DFT results

crystal; symmetry; case; method; result
La₃Pd₁₂Ti; P4/mmm; Sr-for-La substitution (Sr_La) (site 1 of 2), 1 of 6 replaced; r2SCAN; DOS within ~0.4 eV of EF 0.305 states/eV per atom
Al₃NiPtRh; P4mm; neutral Al antisite on the Pt site (Al_Pt), calculated in a cell of 24 atoms; OFR2; DOS within ~0.4 eV of EF 0.357 states/eV per atom
HfN₄Ti₂; Cmcm; neutral He interstitial (Heᵢ), calculated in a cell of 42 atoms; PBEsol; DOS within ~0.4 eV of EF 0.106 states/eV per atom
B₆Y; Pm-3m; Ba-for-Y substitution (Ba_Y), 1 of 4 replaced; PBEsol; DOS within ~0.4 eV of EF 0.114 states/eV per atom
YPd3Al2; P63/mmc; Co substituting for Pd (4-fold site), 1 in 24; HSE06; DOS within ~0.4 eV of EF 0.328 states/eV per atom
CoCu₁₀Ni₃; C2; -; r2SCAN; "DOS within ~0.4 eV of EF 0.587 states/eV per atom; spin polarization near EF -13.03 %; maximum atom-resolved spin moment 1.900 μ_B; excess enthalpy over a mechanical mixture of Immm Co₂Cu₅ and Immm Ni₂Cu₅ -3.108 meV/atom"
NZn₃Zr₃; Fd-3m; -; rVV10; DOS within ~0.4 eV of EF 0.663 states/eV per atom
PtNiAl3; P3m1; -; HSE06; DOS within ~0.4 eV of EF 0.188 states/eV per atom
GaNi₂Y₂; Immm; Pt-for-Ni substitution (Pt_Ni), 1 of 12 replaced; PBEsol; DOS within ~0.4 eV of EF 0.766 states/eV per atom
InNi₆V; P4/mmm; neutral In antisite on the Ni site (In_Ni) (next to 8 Ni and 4 V), calculated in a cell of 32 atoms; HISS; DOS within ~0.4 eV of EF 0.496 states/eV per atom
IrRhTi₄; P4/mmm; -; vdW-DF-cx; DOS within ~0.4 eV of EF 0.596 states/eV per atom
Au₂SnU; R-3m; -; TASK; "DOS within ~0.4 eV of EF 0.796 states/eV per atom; maximum atom-resolved spin moment 2.586 μ_B"
NaMoO2; P-1; neutral Mo-on-Na antisite (site 2 of 2), 32-atom cell; PBEsol; DOS within ~0.4 eV of EF 0.285 states/eV per atom
Heusler InNi₂Zr; -; Ti-for-Zr substitution (Ti_Zr), 1 of 8 replaced; r2SCAN; DOS within ~0.4 eV of EF 0.706 states/eV per atom
NbSe₄Te₄W₃; P3m1; Ga-for-W substitution (Ga_W) (site 2 of 3), 1 of 9 replaced; optB88-vdW; DOS within ~0.4 eV of EF 0.427 states/eV per atom
La₃N₂S; P-3m1; neutral C interstitial (Cᵢ), calculated in a cell of 24 atoms; HSE12s; DOS within ~0.4 eV of EF 0.182 states/eV per atom